Computed values

The (11-20) facet of rhombohedral CsLaSTe (R3m, no. 160) (6.7 Å thick layer) was studied in DFT-r2SCAN, where its E_vac − E_CBM equals 2.2 eV.
Within PET-OMat-S (machine-learned potential), Pt substituting for Au (PtAu) (site 1 of 2) in trigonal AuIn2 (P31m, no. 157) (1 out of 9) is found to have a substitutional energy of -0.7 eV.
A sheet of Sn5Ge3O8 (Pmm2) (1 layer) was studied in rev-vdW-DF2, where its E_vac − E_CBM equals 3.4 eV.
O substituting for N (ON) (5-fold site) in orthorhombic K2BC3N3 (Fdd2, no. 43) (1 out of 12) was studied in optB88-vdW, where its total magnetization of the cell equals 1 μ_B and its maximum local spin moment equals 0.480 μ_B.
Within DFT-r2SCAN, the (100) facet of tetragonal ScNi2Ge2 (I4/mmm, no. 139) (3.9 Å thick layer) is found to have a nearest-neighbor distance averaged over all atoms of 2.329 Å, a distance between the top and bottom atomic planes of the slab of 2.667 Å and a shortest interatomic distance of 2.269 Å.
NbW3S8 (R-3m) was studied in r2SCAN+D3(BJ), where its cell volume per atom equals 18 Å³ per atom.
The (100) facet of tetragonal Y5AuSe4 (I4/m, no. 87) (9.0 Å thick layer) was studied in DFT-HSE06, where its electron work function equals 2.8 eV.
orthorhombic SrCoN2 (Cmce, no. 64) was studied in PET-OMat-S (machine-learned potential), where its bulk modulus B0 equals 87 GPa.
rhombohedral KLiNb2O6 (R3, no. 146) was studied in DFT-PBEsol, where its polycrystalline shear wave velocity equals 2.660 km s⁻¹ and its Debye temperature (elastic) equals 358.4 K.
A neutral Ni-on-Sc antisite (NiSc) in cubic ScIrNiIn (F-43m, no. 216) (32-atom simulation cell) was studied in DFT-r2SCAN, where its DOS near EF (about ±0.4 eV) equals 0.582 states/eV per atom.
Ca substituting for La (CaLa) in monoclinic Sr2LaTaO6 (P21/c, no. 14) (1 out of 4) was studied in DFT-PBEsol, where its substitutional energy equals 2.9 eV.
Within SevenNet-l3i5 (machine-learned potential), tetragonal Sc4Ru3Si (P4/mmm, no. 123) is found to have a lowest zone-centre optic mode frequency (negative when imaginary) of 53.55 cm-1.